Simulation summary

Compound	Space group	Case	Theory	Remark	Defect formation energy [eV]
BaMgO8S2	#148	V_Ba (q = 0) center, 48-atom supercell, referenced to the pure elements	SevenNet-l3i5 (machine-learned potential)	-	9.80
Cd6HgSe7	#160	V_Se (q = 0) center (site 4 of 7), 42-atom supercell, referenced to the pure elements	PET-MAD-S 1.6 (machine-learned potential)	-	3.04
AlN7Sc6	#148	N_i (q = 0) center, 28-atom supercell, referenced to the pure elements	HSE06 hybrid DFT	doubtful: it includes the strain energy of another functional's geometry	3.61
Na2TlAs	P21/m	neutral H interstitial, 32-atom cell, from the pure elements	r2SCAN meta-GGA	-	0.75
AgAl2Mn	#123	V_Mn (q = 0) center, 32-atom supercell, referenced to the pure elements	r2SCAN+rVV10	-	1.37
AuBiCs2	#63	Cs_i (q = 0) center, 32-atom supercell, referenced to the pure elements	DFT (PBEsol)	doubtful	1.00
In3S4	#2	B_i (q = 0) center, 35-atom host supercell, In-rich regime	HSE06 hybrid DFT	doubtful: it includes the strain energy of another functional's geometry	1.40
Ag2Al4Cu3Ti	#8	B_i (q = 0) center, 30-atom supercell, referenced to the pure elements	PET-OMat-S (machine-learned potential)	-	1.03
AcLi2NaP2	#164	Li_Na (q = 0) center, 54-atom supercell, referenced to the pure elements	rev-vdW-DF2	doubtful: it includes the strain energy of another functional's geometry	-0.34
AsBi3Sc4	#65	V_Bi (q = 0) center (site 2 of 2), 32-atom supercell, referenced to the pure elements	HSE06 hybrid DFT	doubtful: it includes the strain energy of another functional's geometry	2.77
Al2As6In5P	#44	V_As (q = 0) center (site 1 of 6), 28-atom supercell, referenced to the pure elements	HSE06 hybrid DFT	doubtful: it includes the strain energy of another functional's geometry	4.11
Ru3Si2V	#123	v_Ru (q = 0) center (14-fold site), 24-atom supercell, referenced to the pure elements	r2SCAN+rVV10	doubtful: it includes the strain energy of another functional's geometry	2.41